Simulation summary

1. gaseous S(OH)(OiPr), name: hydroxo(isopropoxo)sulfur: ωB97M-V//ωB97X-D3(BJ) S 3p character of the orbital vacated on vertical ionization 78 %, O 2p character of the orbital vacated on vertical ionization 15 %, root-mean-square radius of the orbital emptied on vertical ionisation 1.5 Å
2. gaseous BeS, name: beryllium monosulfide: ωB97M-V//ωB97X-D3(BJ) S 3p character of the orbital vacated on vertical ionization 91 %, ionized-orbital character not attributable to occupied free-atom shells (vertical ionization) 9 %, root-mean-square radius of the orbital emptied on vertical ionisation 1.4 Å
3. gaseous SbH2(SMe), name: dihydrido(methanethiolato)antimony: ωB97M-V//ωB97X-D3(BJ) S 3p character of the orbital vacated on vertical ionization 87 %, H 1s character of the orbital vacated on vertical ionization 11 %, root-mean-square radius of the orbital emptied on vertical ionisation 1.6 Å
4. gaseous AlMe2(SH), name: dimethyl(sulfanyl)aluminium: ωB97M-V//ωB97X-D3(BJ) S 3p character of the orbital vacated on vertical ionization 92 %, Al 3p character of the orbital vacated on vertical ionization 6 %, root-mean-square radius of the orbital emptied on vertical ionisation 1.4 Å
5. gaseous MnS2, name: manganese disulfide: ωB97M-V//ωB97X-D3(BJ) (remark: spin-contaminated) S 3p character of the orbital vacated on vertical ionization 95 %, root-mean-square radius of the orbital emptied on vertical ionisation 2.4 Å
6. gaseous Sn(SH)2, name: bis(sulfanyl)tin: ωB97M-V//ωB97X-D3(BJ) S 3p character of the orbital vacated on vertical ionization 44 %, Sn 5p character of the orbital vacated on vertical ionization 27 %, Sn 5s character of the orbital vacated on vertical ionization 24 %, root-mean-square radius of the orbital emptied on vertical ionisation 2.2 Å
7. gaseous TiCl3(SMe), name: trichloro(methanethiolato)titanium: ωB97M-V//ωB97X-D3(BJ) S 3p character of the orbital vacated on vertical ionization 75 %, Cl 3p character of the orbital vacated on vertical ionization 10 %, Ti 3d character of the orbital vacated on vertical ionization 9 %, H 1s character of the orbital vacated on vertical ionization 4 %, root-mean-square radius of the orbital emptied on vertical ionisation 1.7 Å
8. gaseous ZrF4(SMe2), name: (dimethyl sulfide)tetrafluorozirconium: ωB97M-V//ωB97X-D3(BJ) S 3p character of the orbital vacated on vertical ionization 78 %, H 1s character of the orbital vacated on vertical ionization 11 %, F 2p character of the orbital vacated on vertical ionization 4 %, root-mean-square radius of the orbital emptied on vertical ionisation 1.7 Å
9. gaseous SiF3(SMe), name: trifluoro(methanethiolato)silane: ωB97M-V//ωB97X-D3(BJ) S 3p character of the orbital vacated on vertical ionization 86 %, H 1s character of the orbital vacated on vertical ionization 5 %, root-mean-square radius of the orbital emptied on vertical ionisation 1.4 Å
10. gaseous ZnH(SH), name: hydrido(sulfanyl)zinc: ωB97M-V//ωB97X-D3(BJ) S 3p character of the orbital vacated on vertical ionization 97 %, root-mean-square radius of the orbital emptied on vertical ionisation 1.3 Å
11. gaseous BBr2(SH), name: dibromo(sulfanyl)borane: ωB97M-V//ωB97X-D3(BJ) S 3p character of the orbital vacated on vertical ionization 70 %, Br 4p character of the orbital vacated on vertical ionization 28 %, root-mean-square radius of the orbital emptied on vertical ionisation 1.9 Å
12. gaseous AlH2(SMe), name: dihydrido(methanethiolato)aluminium: ωB97M-V//ωB97X-D3(BJ) S 3p character of the orbital vacated on vertical ionization 84 %, Al 3p character of the orbital vacated on vertical ionization 8 %, H 1s character of the orbital vacated on vertical ionization 5 %, root-mean-square radius of the orbital emptied on vertical ionisation 1.5 Å